According to DFT (PBEsol), CaNiBN in P4/nmm has a density of states within about 0.2 eV of the Fermi level of 0.154 states/eV per atom, a shear modulus (Hill average) of 78.15 GPa, a Young's modulus (Hill average) of 197.6 GPa, an elastic constant C11 of 219.4 GPa, an elastic constant C12 of 104.8 GPa and an elastic constant C13 of 92.13 GPa.

According to DFT (PBEsol), tetragonal ScIrPtSn in I-4m2, No. 119 has a density of states within about 0.2 eV of the Fermi level of 0.262 states/eV per atom, a mean Fermi velocity of 3.173 10⁵ m/s, a shear modulus (Hill average) of 73.13 GPa, a Young's modulus (Hill average) of 194.0 GPa, an elastic constant C11 of 244.0 GPa and an elastic constant C12 of 152.6 GPa.

At the LDA (VWN) level, tetragonal AuInSn in P4_2/mmc, No. 131 shows a density of states within about 0.2 eV of the Fermi level of 0.353 states/eV per atom.

According to DFT-LDA, cubic MgZrIrCo in F-43m, No. 216 (under biaxial strain of +3% in the (110) plane, other dimensions fixed) has a density of states within about 0.2 eV of the Fermi level of 0.412 states/eV per atom and a mean Fermi velocity of 3.172 10⁵ m/s.

According to LAK, tetragonal VMnZn in I4mm, No. 107 has a density of states within about 0.2 eV of the Fermi level of 0.506 states/eV per atom and a mean Fermi velocity of 1.795 10⁵ m/s.

At the WC level, tetragonal AgGaGe5 in P4/mmm, No. 123 shows a density of states within about 0.2 eV of the Fermi level of 0.395 states/eV per atom.

According to DFT (r2SCAN), orthorhombic Y2Ir2Li in Immm, No. 71 has a density of states within about 0.2 eV of the Fermi level of 0.382 states/eV per atom, a Drude plasma energy (mean over directions) of 4.103 eV and a resistivity times mean free path, ρλ (mean over directions) of 18.26 10⁻¹⁶ Ω m².

At the MS-B86bl level, ZrTi2Pd in P4/mmm shows a density of states within about 0.2 eV of the Fermi level of 0.979 states/eV per atom and a mean Fermi velocity of 2.778 10⁵ m/s.

According to hybrid DFT (HSE06), tetragonal ScAg5 in P4/mmm, No. 123 has a density of states within about 0.2 eV of the Fermi level of 0.363 states/eV per atom.

According to hybrid DFT (HSE06), TaNbCSn in P-3m1 (on the lattice of VNbCSn) has a density of states within about 0.2 eV of the Fermi level of 0.319 states/eV per atom.

According to rMS-RPBEl, rhombohedral CoPdNi2 in R3m, No. 160 (biaxially strained by +2.4% in the (0001) plane) has a density of states within about 0.2 eV of the Fermi level of 1.144 states/eV per atom, a mean Fermi velocity of 2.961 10⁵ m/s, a spin polarisation near the Fermi level of -69.29 % and a largest spin moment on one atom of 1.966 μB.

At the SCAN level, tetragonal ReFe4 in I4/mmm, No. 139 shows a density of states within about 0.2 eV of the Fermi level of 0.482 states/eV per atom, a spin polarisation near the Fermi level of 0.53 % and a largest spin moment on one atom of 2.655 μB.